Simulation summary

UOsSi (Pnma, no. 62)
functional: r2SCAN meta-GGA
calculated E<sub>gap</sub>: 0.0 eV

LiYTe<sub>2</sub> (P3m1, no. 156)
functional: DFT (PBE)
net magnetization: 0.0 μB per atom